DFT results

crystal, symmetry, system, theory, mean distance to the nearest neighbour [Å], distance between the film's outermost nuclei [Å], shortest distance between two atoms [Å]
Y₅PtS₄, I4/mmm, "(100) slab, 7.8-Å-thick slab", DFT-r2SCAN, 2.718, 6.155, 2.652